rhombohedral Sr₇La₂O₁₀ in R3̄m by HSE06 => calculated band gap 4.7 eV
orthorhombic boron fluoride oxide in Pnma by r²SCAN+rVV10 => formation energy -2.8 eV/atom; vs measured: B3O3F3 (phase not stated): formation enthalpy = -2454 kJ/mol (298.15 K, solution calorimetry)